Simulation summary

compound, case, method, remark, smallest principal ⁴³Ca hyperfine interaction constant by absolute value [MHz], ⁴³Ca hyperfine tensor eigenvalue of intermediate absolute value [MHz], largest-magnitude principal value of the ⁴³Ca hyperfine tensor [MHz]
bixbyite yttrium(III) oxide, "pair made of Ca incorporated on the Y sublattice and N incorporated on the O sublattice, charge -1, spin 1/2, on the Y site with 6 O at a mean 2.28 Å, about C1 symmetry, nucleus: Ca with 5 O at 2.29 to 2.41 Å and 1 N at 2.51 Å, part of the defect, 2.51 Å from the atom with the most spin", HSE06, the isotropic part lacks core polarization, -8.40, -8.45, -18.2